Rb3CrO3F3 (R3) was studied in HISS, where its computed bandgap energy equals 4.95 eV.
Ag3AsO4 (silver orthoarsenate) (P-43n) was studied in SCAN, where its near-Fermi-level density of states (DOS, window half-width ≈ 0.4 eV) equals 0.266 states/eV per atom.
Within HSE06, VNi5 (C2/m) (+1% uniaxial strain along [001]) is found to have a near-Fermi-level density of states (DOS, window half-width ≈ 0.2 eV) of 0.515 states/eV per atom, an energy relative to the unstrained structure of 0.605 meV per atom and a σ (uniaxial, tension positive) of 1.905 GPa.
CBrN (Pmmn) (at 8 GPa) was studied in rVV10, where its min. optical phonon freq. at Γ (imag. as negative) equals 94.11 cm-1.